## w-aluminium nitride, germanium–sulfur complex (Ge_Al–S_N), charge -1, spin 1/2, about Cs symmetry, nucleus: Al with 4 N at 1.89 to 1.92 Å and 1 Ge at 2.58 Å, 2.58 Å from the atom with the most spin, mean of 2 alike
r²SCAN on HSE06 geometries results
e²qQ/h of ²⁷Al: 1.75 MHz
net spin within the atom's Voronoi cell: 0.062 electrons

## α-Al2O3 (space group R-3c), Cl on O's site next to Ga on Al's site, charge +2, spin 1/2, about C1 symmetry, nucleus: Al with 6 O at 1.83 to 1.98 Å, 1.94 Å from the atom with the most spin
DD-PBE0 on HSE06 geometries results
remark: the sign means little, as η is near 1
e²qQ/h of ²⁷Al: 3.08 MHz